Computed values

Li9BiSb2 [Immm], (001) surface, 13.9 Å film by LAK (remark: doubtful: it includes the strain energy of another functional's geometry) => specific surface energy 0.47 J/m^2
Mo6Cr7 [R-3m, No. 166], (10-11) facet, 8.2 Å film by DFT (PBEsol) => specific surface energy 3.41 J/m^2
YAg2In [Fm-3m], (110) surface, 7.3 Å film by MS-PBEl (remark: doubtful: it includes the strain energy of another functional's geometry) => specific surface energy 1.02 J/m^2
La2CoPtGe4 [Amm2, No. 38], (010) facet, 10.7 Å film by DFT (PBEsol) => specific surface energy 1.37 J/m^2